Computed values

formula & space group & case & functional & result \\
\hline
Y2MnS4 & Fd-3m & +1% uniaxial strain along [001] & DFT (PBEsol) & theoretical bandgap energy 0.64 eV \\
Ca3PbSe4 & I4/mmm, No. 139 & - & WC & conduction-band effective mass 0.16 m_0 \\